First-principles data

When Be₂CuPt (P4/mmm, #123) is calculated with r2SCAN+rVV10, the density ρ is 10.98 g/cc, the energy relative to the most stable decomposition products is 65 meV atom⁻¹, the crystal binding energy relative to isolated atoms is 4.92 eV per atom and the DOS at the Fermi level is 0.23 per eV per atom.